Within PBE+U, CoNi3O4 [P2/m] is found to have a largest spin moment on one atom of 2.618 μB.